DFT results

Task: estimate the r2SCAN + spin-orbit coupling result for H₈MgSr₃ in P6₃mc.
Answer: valence spin splitting 0.00 meV and conduction spin splitting 0.00 meV

Q: What does r2SCAN + spin-orbit coupling give for Ba3SrBiO6 in R-3?
A: The valence spin splitting is 0.00 meV, the valence spin splitting coefficient α is 0.00 eV Å, the conduction spin splitting is 0.00 meV and the conduction spin splitting coefficient α is 0.00 eV Å.

Task: estimate the r2SCAN + spin-orbit coupling result for BaGaH₄I in C2/m.
Answer: valence spin splitting 0.00 meV, valence spin splitting coefficient α 0.00 eV Å, conduction spin splitting 0.00 meV and conduction spin splitting coefficient α 0.00 eV Å

Task: estimate the r2SCAN + spin-orbit coupling result for C12H26Cl2N2O4Pd in P-1.
Answer: valence spin splitting 0.00 meV, valence spin splitting coefficient α 0.00 eV Å, conduction spin splitting 0.00 meV and conduction spin splitting coefficient α 0.00 eV Å

Task: estimate the r2SCAN + spin-orbit coupling result for Ag₃Br₄Rb in I4̄2m.
Answer: valence spin splitting 0.00 meV, valence spin splitting coefficient α 0.11 eV Å and conduction spin splitting 0.00 meV

Task: estimate the r2SCAN + spin-orbit coupling result for N₆Sr₅V₂ in C2/c.
Answer: valence spin splitting 0.00 meV, valence spin splitting coefficient α 0.00 eV Å, conduction spin splitting 0.00 meV and conduction spin splitting coefficient α 0.00 eV Å

Task: estimate the r2SCAN + spin-orbit coupling result for C₈H₂Ag₅N₅O₉ in P1̄.
Answer: valence spin splitting 0.00 meV, valence spin splitting coefficient α 0.00 eV Å, conduction spin splitting 0.00 meV and conduction spin splitting coefficient α 0.00 eV Å

Task: estimate the r2SCAN + spin-orbit coupling result for Cl₆K₂RbY in R3.
Answer: valence spin splitting 19 meV and conduction spin splitting 26 meV

Q: What does r2SCAN + spin-orbit coupling give for Sr2SeF2 in I4/mmm?
A: The valence spin splitting is 0.00 meV, the valence spin splitting coefficient α is 0.00 eV Å, the conduction spin splitting is 0.00 meV and the conduction spin splitting coefficient α is 0.00 eV Å.

Task: estimate the r2SCAN + spin-orbit coupling result for C14H10CdN6S2 in P-1.
Answer: valence spin splitting 0.00 meV, valence spin splitting coefficient α 0.00 eV Å, conduction spin splitting 0.00 meV and conduction spin splitting coefficient α 0.00 eV Å

Task: estimate the r2SCAN + spin-orbit coupling result for C₂₂H₁₄ in P2₁.
Answer: valence spin splitting 0.00 meV and conduction spin splitting 0.00 meV

Task: estimate the r2SCAN + spin-orbit coupling result for C₂H₅AgN₂O₅ in P2₁/c.
Answer: valence spin splitting 0.00 meV, valence spin splitting coefficient α 0.00 eV Å, conduction spin splitting 0.00 meV and conduction spin splitting coefficient α 0.00 eV Å

Q: What does r2SCAN + spin-orbit coupling give for MgZn4S5 in P3m1?
A: The valence spin splitting is 0.00 meV and the conduction spin splitting is 0.00 meV.

Q: What does r2SCAN + spin-orbit coupling give for CuLiNb₂O₆ in R3?
A: The valence spin splitting is 23 meV, the valence spin splitting coefficient α is 0.12 eV Å and the conduction spin splitting is 40 meV.

Task: estimate the r2SCAN + spin-orbit coupling result for Al₄CaO₈Sr in Imm2.
Answer: valence spin splitting 0.00 meV and conduction spin splitting 0.00 meV

Task: estimate the r2SCAN + spin-orbit coupling result for Cd3(SeO3)2Cl2 in C2/m.
Answer: valence spin splitting 0.00 meV, valence spin splitting coefficient α 0.00 eV Å, conduction spin splitting 0.00 meV and conduction spin splitting coefficient α 0.00 eV Å

Q: What does r2SCAN + spin-orbit coupling give for La₃N₃O₂Si in Fmm2?
A: The valence spin splitting is 0.00 meV and the conduction spin splitting is 0.00 meV.

Task: estimate the r2SCAN + spin-orbit coupling result for Cl₆RhSc in C2.
Answer: valence spin splitting 10 meV and conduction spin splitting 6 meV

Task: estimate the r2SCAN + spin-orbit coupling result for C₂H₈NO₆P in P2₁/c.
Answer: valence spin splitting 0.00 meV, valence spin splitting coefficient α 0.00 eV Å, conduction spin splitting 0.00 meV and conduction spin splitting coefficient α 0.00 eV Å

Task: estimate the r2SCAN + spin-orbit coupling result for RbNaZn2F6 in P4/mmm.
Answer: valence spin splitting 0.00 meV, valence spin splitting coefficient α 0.00 eV Å, conduction spin splitting 0.00 meV and conduction spin splitting coefficient α 0.00 eV Å

Task: estimate the r2SCAN + spin-orbit coupling result for AsBO₃Sr₃ in P6₃/mmc.
Answer: valence spin splitting 0.00 meV, valence spin splitting coefficient α 0.00 eV Å, conduction spin splitting 0.00 meV and conduction spin splitting coefficient α 0.00 eV Å

Task: estimate the r2SCAN + spin-orbit coupling result for AuCuSe₄ in P2₁/m.
Answer: valence spin splitting 0.00 meV, valence spin splitting coefficient α 0.00 eV Å, conduction spin splitting 0.00 meV and conduction spin splitting coefficient α 0.00 eV Å

Task: estimate the r2SCAN + spin-orbit coupling result for GeLiS₇Y₃ in P6₃.
Answer: valence spin splitting 58 meV, valence spin splitting coefficient α 0.39 eV Å and conduction spin splitting 2 meV

Q: What does r2SCAN + spin-orbit coupling give for C26H12N4S2 in P-1?
A: The valence spin splitting is 0.00 meV, the valence spin splitting coefficient α is 0.00 eV Å, the conduction spin splitting is 0.00 meV and the conduction spin splitting coefficient α is 0.00 eV Å.

Q: What does r2SCAN + spin-orbit coupling give for Na3LiI4 in Cmmm?
A: The valence spin splitting is 0.00 meV, the valence spin splitting coefficient α is 0.00 eV Å, the conduction spin splitting is 0.00 meV and the conduction spin splitting coefficient α is 0.00 eV Å.

Q: What does r2SCAN + spin-orbit coupling give for Bi2Se2Cl7 in P4/n?
A: The valence spin splitting is 0.00 meV, the valence spin splitting coefficient α is 0.00 eV Å, the conduction spin splitting is 0.00 meV and the conduction spin splitting coefficient α is 0.00 eV Å.

Q: What does r2SCAN + spin-orbit coupling give for AlPO4-31 in R-3?
A: The valence spin splitting is 0.00 meV, the valence spin splitting coefficient α is 0.00 eV Å, the conduction spin splitting is 0.00 meV and the conduction spin splitting coefficient α is 0.00 eV Å.

Q: What does r2SCAN + spin-orbit coupling give for BFN₂Sr₂ in Pnma?
A: The valence spin splitting is 0.00 meV, the valence spin splitting coefficient α is 0.00 eV Å, the conduction spin splitting is 0.00 meV and the conduction spin splitting coefficient α is 0.00 eV Å.

Q: What does r2SCAN + spin-orbit coupling give for BrPo in C2/m?
A: The valence spin splitting is 0.00 meV, the valence spin splitting coefficient α is 0.00 eV Å, the conduction spin splitting is 0.00 meV and the conduction spin splitting coefficient α is 0.00 eV Å.

Q: What does r2SCAN + spin-orbit coupling give for AsI₃S₂₄ in R3m?
A: The valence spin splitting is 0.00 meV and the conduction spin splitting is 0.00 meV.

Q: What does r2SCAN + spin-orbit coupling give for Ag₂F₈GeHg in P2/m?
A: The valence spin splitting is 0.00 meV, the valence spin splitting coefficient α is 0.00 eV Å, the conduction spin splitting is 0.00 meV and the conduction spin splitting coefficient α is 0.00 eV Å.

Task: estimate the r2SCAN + spin-orbit coupling result for Au₃O₂Rb₅ in Pbam.
Answer: valence spin splitting 0.00 meV, valence spin splitting coefficient α 0.00 eV Å, conduction spin splitting 0.00 meV and conduction spin splitting coefficient α 0.00 eV Å